Simulation summary

Q: What does HSEsol give for an O2V(110) slab (Cmcm, no. 63) (slab thickness = 14.0 Å)?
A: The net spin moment is 0.33 μ_B/atom.

Task: estimate the HSE06 result for a 2D form of CrF6Ge2 (P-1, no. 2) (1-layer).
Answer: net spin moment 0.44 μ_B/atom

Task: estimate the HSE06 result for westerveldite (AsFe) (remark: not the ground state).
Answer: net spin moment 0.97 μ_B/atom

Q: What does PBEsol give for a Ni8Pt(100) slab (I4/mmm, no. 139) (slab thickness = 15.0 Å)?
A: The net spin moment is 0.63 μ_B/atom.

Q: What does PBEsol+SOC give for CoF6Os (R-3, no. 148)?
A: The net spin moment is 0.58 μ_B/atom.

Q: What does optB88-vdW give for a Cu2Ni3(10-11) slab (R-3m, no. 166) (slab thickness = 4.3 Å)?
A: The net spin moment is 0.38 μ_B/atom.

Task: estimate the HISS result for elpasolite Cl6Cs2NaU.
Answer: net spin moment 0.30 μ_B/atom

Task: estimate the PBEsol+SOC result for L21 Cu2InNd.
Answer: net spin moment 0.81 μ_B/atom